According to r2SCAN with HSE06 band edges, an interstitial hydrogen atom in hexagonal La3CuSiS7 (P63, No. 173) (under the most favorable growth conditions for the defect) has a defect formation energy of the +1 charge state for E_F at the valence band edge of 0.38 eV, a defect formation energy of the 0 charge state for E_F at the valence band edge of 2.58 eV and a defect formation energy of the -1 charge state for E_F at the valence band edge of 3.37 eV.

According to r²SCAN, the (001) surface of NiIr (C2/m) (ending in Ni over Ir) has a mean in-plane tensile surface stress of 1.0 N/m.